TaSiC2 in P3m1, N substituting for C (site 3 of 6), 1 in 18 / PET-OMAD-S (machine-learned potential) / ΔE_sub -2.0 eV
In4GaAlN6 in Cm, (010) surface, 15.3 Å film / PBEsol / ionization potential 5.3 eV
HfZrO4, thin film exposing the (010) face, about 10 Å thick (on the ordered crystal's own axes) / HSE06@PBE / calculated direct band gap 5.202 eV
TiNbCN in P4/mmm / PBEsol / atomic volume 10 A^3/atom
Li2TaNbO6 in R3, point defect Mg_Li (site 1 of 2), 1 in 8 / PBE (remark: doubtful) / net spin magnetization integrated over the cell 0.229 Bohr magnetons / largest local magnetic moment (spin contribution) 0.046 Bohr magnetons
HfZrBr4Cl4 in P2 / PW91 (remark: doubtful: it includes the strain energy of another functional's geometry) / heat of formation -1.7 eV/atom
InGaS3 in R3c / LDA / bulk modulus B0 93 GPa
NbCo2Ni in P4/mmm / r2SCAN (remark: doubtful: it includes the strain energy of another functional's geometry) / heat of formation -0.1 eV/atom
hcp Ag, (0001)-oriented surface, 4.7 Å film / SCC-DFTB (tight binding) / electronic DOS in a window of about ±0.2 eV centered on the Fermi energy 0.353 states/eV per atom
MoRu in P-6m2, (11-20)-oriented surface, 5.5 Å film / PBE / WF 4.3 eV
BiSb3Se2Te4 in Cm, sheet, 1 layer / PBE+D3(BJ) / energy of cleavage 0.4 J/m2
MnFe2 in P-3m1, (10-10)-oriented surface, 10.2 Å film / PBEsol / net magnetization 1.9 μ_B/atom
Bi4Se5S in Pm / SevenNet-l3i5+D3(BJ) (machine-learned potential) / modulus of rigidity (Hill average) 15.10 GPa / Young's modulus (Voigt–Reuss–Hill average) 39.02 GPa / E_mix (ref. Bi2Se3 and Bi2S3, both R-3m) 6.557 meV per atom
HfZrN2 in P-6m2 / LDA (remark: doubtful) / average Fermi velocity 4.740 10⁵ m/s
RhCo4 in I4/m, (110)-oriented surface, 4.0 Å film / RPBE / net magnetization 1.7 μ_B/atom
BaZrO3 in Cmmm, neutral Zr vacancy, under +0.8% of biaxial strain in the (110) plane, 30-atom cell, from the pure elements / MACE-MPA-0 (machine-learned potential) / E_form 15.8 eV